We ran r2SCAN on an O atom (bonded to 3 In; 1.61 Å from the defect) at interstitial H (charge +1; as a hydroxyl; nearest metals In at 2.5 Å, In at 2.6 Å, In at 2.7 Å, In at 2.8 Å and In at 2.9 Å) in amorphous In2O3 (remark: not checked against measurements; a learned potential made the glass; without the cell's charged background, about 0.2 eV higher per unit of positive charge; with the core hole its sign may differ) and found that its initial-state O 1s binding-energy shift (relative to its element's mean in the defect-free film) is 0.22 eV and its initial-state O 1s binding-energy shift (relative to the same atom without the defect) is 0.48 eV. When an O atom (bonded to 3 Ga; 3.97 Å from the defect) at interstitial H (charge +1; as a hydroxyl; nearest metals Ga at 2.4 Å, Ga at 2.4 Å, Ga at 3.0 Å, Ga at 3.1 Å and In at 3.4 Å) in amorphous ternary oxide containing indium and gallium in a mole ratio of 1 to 2 is calculated with r2SCAN (remark: not checked against measurements; a learned potential made the glass; without the cell's charged background, about 0.2 eV higher per unit of positive charge; with the core hole its sign may differ), the initial-state O 1s binding-energy shift (relative to its element's mean in the defect-free film) is 0.04 eV and the initial-state O 1s binding-energy shift (relative to the same atom without the defect) is 0.14 eV. When an O atom (bonded to 3 Ga; 3.53 Å from the defect) (the lower in shift of 2 such) at interstitial H (charge -1; as a hydroxyl; nearest metals Ga at 2.4 Å, Ga at 2.6 Å, Ga at 2.7 Å, Zn at 3.0 Å and Ga at 3.2 Å) in amorphous ternary oxide containing gallium and zinc in a mole ratio of 5 to 1 is calculated with r2SCAN (remark: not checked against measurements; a learned potential made the glass; metals trap two of the electrons; without the cell's charged background, about 0.2 eV higher per unit of positive charge; with the core hole its sign may differ), the initial-state O 1s binding-energy shift (relative to its element's mean in the defect-free film) is -0.41 eV and the initial-state O 1s binding-energy shift (relative to the same atom without the defect) is -0.19 eV. When an O atom (bonded to 1 In and 2 Ga; to 2 In and 1 Ga without the defect; 3.00 Å from the defect) at an O vacancy holding two H (charge 0; as two H on metals; the missing O was bonded to 1 In, 2 Ga and 1 Zn; nearest metals Ga at 2.0 Å, Ga at 2.2 Å, In at 2.3 Å, Zn at 2.8 Å and Ga at 3.4 Å) in amorphous In-Ga-Zn oxide (In:Ga:Zn = 2:3:1) is calculated with r2SCAN (remark: not checked against measurements; a learned potential made the glass; with the core hole its sign may differ), the initial-state O 1s binding-energy shift (relative to its element's mean in the defect-free film) is -0.08 eV and the initial-state O 1s binding-energy shift (relative to the same atom without the defect) is 0.42 eV. We ran r2SCAN on an O atom (bonded to 2 In and 1 Ga; 2.82 Å from the defect) at an O vacancy (charge +2; the missing O was bonded to 3 In; nearest metals In at 2.2 Å, In at 2.3 Å, In at 2.4 Å, Ga at 3.6 Å and Ga at 3.8 Å) in amorphous In-Ga oxide (In:Ga = 3:1) (remark: not checked against measurements; a learned potential made the glass; includes a lasting rearrangement of the glass; without the cell's charged background, about 0.2 eV higher per unit of positive charge; with the core hole its sign may differ) and found that its initial-state O 1s binding-energy shift (relative to its element's mean in the defect-free film) is 0.30 eV and its initial-state O 1s binding-energy shift (relative to the same atom without the defect) is 0.43 eV. We ran r2SCAN on an O atom (bonded to 2 In and 1 Ga; to 3 In and 1 Ga without the defect; 2.47 Å from the defect) at an O vacancy holding two H (charge +2; as one H on metal and a hydroxyl; the missing O was bonded to 4 In; nearest metals In at 2.1 Å, In at 2.5 Å, In at 2.6 Å, In at 3.1 Å and In at 3.7 Å) in non-crystalline In–Ga–Zn oxide with [In]:[Ga]:[Zn] = 3:1:1 (remark: not checked against measurements; a learned potential made the glass; without the cell's charged background, about 0.2 eV higher per unit of positive charge; with the core hole its sign may differ) and found that its initial-state O 1s binding-energy shift (relative to its element's mean in the defect-free film) is -0.34 eV and its initial-state O 1s binding-energy shift (relative to the same atom without the defect) is -0.62 eV. When an O atom (bonded to 2 Ga and 1 Zn; 2.81 Å from the defect) at interstitial H (charge +1; as a hydroxyl; nearest metals Zn at 2.4 Å, In at 2.5 Å, Zn at 2.6 Å, Ga at 2.8 Å and Zn at 3.5 Å) in amorphous In-Ga-Zn oxide (In:Ga:Zn = 1:3:2) is calculated with r2SCAN (remark: not checked against measurements; a learned potential made the glass; without the cell's charged background, about 0.2 eV higher per unit of positive charge; with the core hole its sign may differ), the initial-state O 1s binding-energy shift (relative to its element's mean in the defect-free film) is 0.10 eV and the initial-state O 1s binding-energy shift (relative to the same atom without the defect) is 0.12 eV. We ran r2SCAN on an O atom (bonded to 3 In and 1 Zn; 3.88 Å from the defect) at an O vacancy holding two H (charge 0; as two H on metals; the missing O was bonded to 2 In and 1 Zn; nearest metals Zn at 1.9 Å, In at 2.2 Å, In at 2.4 Å, Zn at 3.2 Å and In at 3.4 Å) in amorphous ternary oxide containing indium and zinc in a mole ratio of 5 to 1 (remark: not checked against measurements; a learned potential made the glass; the structure isn't a minimum in HSE06; with the core hole its sign may differ) and found that its initial-state O 1s binding-energy shift (relative to its element's mean in the defect-free film) is -0.02 eV and its initial-state O 1s binding-energy shift (relative to the same atom without the defect) is -0.03 eV. We ran r2SCAN on an O atom (bonded to 1 Ga and 3 Zn; 3.83 Å from the defect) at an O vacancy (charge +2; the missing O was bonded to 1 Ga and 2 Zn; nearest metals Zn at 2.3 Å, Zn at 2.4 Å, Zn at 2.9 Å, Ga at 3.0 Å and Ga at 3.1 Å) in non-crystalline In–Ga–Zn oxide with [In]:[Ga]:[Zn] = 1:3:6 (remark: not checked against measurements; a learned potential made the glass; includes a lasting rearrangement of the glass; without the cell's charged background, about 0.2 eV higher per unit of positive charge; with the core hole its sign may differ) and found that its initial-state O 1s binding-energy shift (relative to its element's mean in the defect-free film) is 0.05 eV and its initial-state O 1s binding-energy shift (relative to the same atom without the defect) is 0.03 eV. We ran r2SCAN on an O atom (bonded to 1 Ga and 2 Zn; to 1 Ga and 3 Zn without the defect; 2.80 Å from the defect) at an O vacancy holding one H (charge +1; as H on metal; the missing O was bonded to 4 Zn; nearest metals Zn at 1.7 Å, Zn at 2.0 Å, Zn at 2.2 Å, Zn at 2.7 Å and Zn at 3.2 Å) in amorphous ternary oxide containing gallium and zinc in a mole ratio of 1 to 2 (remark: not checked against measurements; a learned potential made the glass; without the cell's charged background, about 0.2 eV higher per unit of positive charge; with the core hole its sign may differ) and found that its initial-state O 1s binding-energy shift (relative to its element's mean in the defect-free film) is 0.16 eV and its initial-state O 1s binding-energy shift (relative to the same atom without the defect) is 0.12 eV. When an O atom (bonded to 3 In and 1 Zn; 3.97 Å from the defect) at an O vacancy holding one H (charge +1; as H on metal; the missing O was bonded to 3 In and 1 Zn; nearest metals In at 1.9 Å, In at 2.3 Å, In at 2.3 Å, Zn at 2.7 Å and In at 3.3 Å) in amorphous ternary oxide containing indium and zinc in a mole ratio of 2 to 1 is calculated with r2SCAN (remark: not checked against measurements; a learned potential made the glass; without the cell's charged background, about 0.2 eV higher per unit of positive charge; with the core hole its sign may differ), the initial-state O 1s binding-energy shift (relative to its element's mean in the defect-free film) is 0.04 eV and the initial-state O 1s binding-energy shift (relative to the same atom without the defect) is 0.14 eV. When an O atom (neighbours Ga at 1.83 Å (which has 4 O), Zn at 1.95 Å (4 O), In at 2.08 Å (6 O); 1.52 Å from the defect) at an O vacancy (charge +2; the missing O was bonded to 2 In and 1 Ga; nearest metals Ga at 2.2 Å, In at 2.3 Å, In at 2.4 Å, Zn at 3.0 Å and In at 3.0 Å) in non-crystalline In–Ga–Zn oxide with [In]:[Ga]:[Zn] = 4:1:1 is calculated with r2SCAN (remark: not checked against measurements; a learned potential made the glass; includes a lasting rearrangement of the glass; without the cell's charged background, about 0.2 eV higher per unit of positive charge; with the core hole its sign may differ), the initial-state O 1s binding-energy shift (relative to its element's mean in the defect-free film) is 0.36 eV and the initial-state O 1s binding-energy shift (relative to the same atom without the defect) is 0.70 eV. When an O atom (bonded to 1 In, 1 Ga and 1 Zn; 3.67 Å from the defect) at an O vacancy holding one H (charge -1; as H on metal; the missing O was bonded to 2 In and 1 Ga; nearest metals In at 1.8 Å, In at 1.8 Å, Ga at 2.1 Å, In at 3.1 Å and Ga at 3.2 Å) in amorphous In-Ga-Zn oxide (In:Ga:Zn = 4:2:3) is calculated with r2SCAN (remark: not checked against measurements; a learned potential made the glass; it may ionize in a larger cell; metals trap two of the electrons, and in HSE06 such forms are almost never as stable as charge +1; without the cell's charged background, about 0.2 eV higher per unit of positive charge; with the core hole its sign may differ), the initial-state O 1s binding-energy shift (relative to its element's mean in the defect-free film) is -0.46 eV and the initial-state O 1s binding-energy shift (relative to the same atom without the defect) is -0.16 eV. We ran r2SCAN on an O atom (bonded to 2 In and 1 Ga; 2.89 Å from the defect) at interstitial H (charge -1; as H on metal; nearest metals Ga at 1.7 Å, Ga at 2.0 Å, In at 3.1 Å, In at 3.1 Å and In at 3.3 Å) in amorphous In-Ga oxide (In:Ga = 1:1) (remark: not checked against measurements; a learned potential made the glass; usually not the lowest form at this charge; without the cell's charged background, about 0.2 eV higher per unit of positive charge; with the core hole its sign may differ) and found that its initial-state O 1s binding-energy shift (relative to its element's mean in the defect-free film) is 0.18 eV and its initial-state O 1s binding-energy shift (relative to the same atom without the defect) is -0.03 eV. When an O atom (bonded to 2 In and 1 Zn; 3.45 Å from the defect) at an O vacancy (charge +2; the missing O was bonded to 2 In, 1 Ga and 1 Zn; nearest metals In at 2.0 Å, Ga at 2.1 Å, In at 2.6 Å, Zn at 2.8 Å and Zn at 3.2 Å) in amorphous In-Ga-Zn oxide (In:Ga:Zn = 3:1:2) is calculated with r2SCAN (remark: not checked against measurements; a learned potential made the glass; includes a lasting rearrangement of the glass; without the cell's charged background, about 0.2 eV higher per unit of positive charge; with the core hole its sign may differ), the initial-state O 1s binding-energy shift (relative to its element's mean in the defect-free film) is -0.58 eV and the initial-state O 1s binding-energy shift (relative to the same atom without the defect) is -0.07 eV. We ran r2SCAN on an O atom (of a hydroxyl; neighbours Ga at 2.00 Å (which has 5 O), Ga at 2.14 Å (5 O), Zn at 2.15 Å (4 O); H at 0.976 Å; 0.98 Å from the defect) at interstitial H (charge -1; as a hydroxyl; nearest metals Ga at 2.5 Å, Zn at 2.6 Å, Ga at 2.7 Å, Zn at 2.7 Å and Zn at 2.9 Å) in amorphous ternary oxide containing gallium and zinc in a mole ratio of 2 to 1 (remark: not checked against measurements; a learned potential made the glass; metals trap two of the electrons; includes a lasting rearrangement of the glass; without the cell's charged background, about 0.2 eV higher per unit of positive charge; with the core hole its sign may differ) and found that its initial-state O 1s binding-energy shift (relative to its element's mean in the defect-free film) is -0.04 eV and its initial-state O 1s binding-energy shift (relative to the same atom without the defect) is 0.47 eV.